According to r2SCAN meta-GGA, tetragonal RuBaSi (space group P4/nmm) has an interband contribution to ε2 at 0.5 eV of 28, an interband contribution to ε2 at 0.75 eV of 22, an interband contribution to ε2 at 1 eV of 25, an interband contribution to ε2 at 1.25 eV of 8.6, an interband contribution to ε2 at 1.5 eV of 5.7 and an interband contribution to ε2 at 2 eV of 7.5. At the r2SCAN meta-GGA level, orthorhombic Ir2Mg2B (space group Cmmm) shows an interband contribution to ε2 at 3 eV of 8.2 and an interband contribution to ε2 at 5 eV of 9.1. According to r2SCAN meta-GGA, orthorhombic Au3Ba (space group Pmmm) has an interband contribution to ε2 at 3 eV of 6.0 and an interband contribution to ε2 at 5 eV of 5.0. At the r2SCAN meta-GGA level, LaAu4Zn2Al (space group R-3m) shows an interband contribution to ε2 at 3 eV of 9.0 and an interband contribution to ε2 at 5 eV of 6.5. According to r2SCAN meta-GGA, tetragonal AgMg4Y3 (space group P4/mmm) has an interband contribution to ε2 at 0.5 eV of 56, an interband contribution to ε2 at 0.75 eV of 44, an interband contribution to ε2 at 1 eV of 39, an interband contribution to ε2 at 1.25 eV of 30, an interband contribution to ε2 at 1.5 eV of 26 and an interband contribution to ε2 at 2 eV of 16. At the r2SCAN meta-GGA level, monoclinic Ga2Zn8Ir (space group C2/m) shows an interband contribution to ε2 at 3 eV of 22 and an interband contribution to ε2 at 5 eV of 6.2. According to r2SCAN+rVV10, AsP (space group P21/m) has an interband contribution to ε2 at 0.5 eV of 0.00, an interband contribution to ε2 at 0.75 eV of 0.01, an interband contribution to ε2 at 1 eV of 0.05, an interband contribution to ε2 at 1.25 eV of 0.13, an interband contribution to ε2 at 1.5 eV of 0.33 and an interband contribution to ε2 at 2 eV of 2.7. According to r2SCAN meta-GGA, tetragonal WLa2C2 (space group P42/mnm) has an interband contribution to ε2 at 3 eV of 12 and an interband contribution to ε2 at 5 eV of 9.7. At the r2SCAN+rVV10 level, Nb2IrS6 (space group C2/m) shows an interband contribution to ε2 at 3 eV of 9.6 and an interband contribution to ε2 at 5 eV of 12. At the r2SCAN meta-GGA level, Ti2CuGa (space group P4/mmm) shows an interband contribution to ε2 at 0.5 eV of 59, an interband contribution to ε2 at 0.75 eV of 30, an interband contribution to ε2 at 1 eV of 25, an interband contribution to ε2 at 1.25 eV of 20, an interband contribution to ε2 at 1.5 eV of 18 and an interband contribution to ε2 at 2 eV of 15. According to r2SCAN meta-GGA, TaV2Ga (space group P4/mmm) has an interband contribution to ε2 at 3 eV of 19 and an interband contribution to ε2 at 5 eV of 12. According to r2SCAN meta-GGA, tetragonal CuLaAsF (space group P4/nmm) has an interband contribution to ε2 at 3 eV of 12 and an interband contribution to ε2 at 5 eV of 5.8. At the r2SCAN+rVV10 level, Ca2YTe3 (space group Immm) shows an interband contribution to ε2 at 3 eV of 2.8 and an interband contribution to ε2 at 5 eV of 8.3. According to r2SCAN meta-GGA, tetragonal Co2EuAs2 (space group I4/mmm) has an interband contribution to ε2 at 3 eV of 7.6 and an interband contribution to ε2 at 5 eV of 9.2. At the r2SCAN meta-GGA level, rhombohedral Cu4MgSc2La (space group R-3m) shows an interband contribution to ε2 at 3 eV of 8.8 and an interband contribution to ε2 at 5 eV of 7.2. According to r2SCAN meta-GGA, orthorhombic Al3Ag4Sr2 (space group Fmmm) has an interband contribution to ε2 at 0.5 eV of 72, an interband contribution to ε2 at 0.75 eV of 54, an interband contribution to ε2 at 1 eV of 39, an interband contribution to ε2 at 1.25 eV of 26, an interband contribution to ε2 at 1.5 eV of 20 and an interband contribution to ε2 at 2 eV of 15.